We ran HISS on the VAlO3 (100) surface (#11) (slab thickness = 4.9 Å) (remark: not the ground state; doubtful: it includes the strain energy of another functional's geometry) and found that its surface energy σ is 1.68 J/m^2.

When ZrIrGa2 (Cmcm) is calculated with PBEsol, the D(E) averaged from about 0.4 eV below to about 0.4 eV above EF is 0.478 states/eV per atom.

When a neutral missing nickel atom (v_Ni) (site 3 of 5) in TaNi14Ga (#123) (32-site supercell, all Δμ = 0 relative to the elemental phases) is calculated with r²SCAN, the ΔEf is 1.85 eV.

When the CsCl-type LuCd (110) surface (#221) (slab thickness = 12.8 Å) is calculated with rev-vdW-DF2, the D(E) averaged from about 0.2 eV below to about 0.2 eV above EF is 0.950 states/eV per atom.